Simulation summary

Q: What does RPBE give for N diffusion within the Σ5 symmetric tilt grain boundary with (210) boundary plane and [001] tilt axis in fcc Cu (remark: the same calculation in r2SCAN missed its lab check)?
A: The segregation energy from its most stable site in bulk Cu (negative if bound) is -0.62 eV.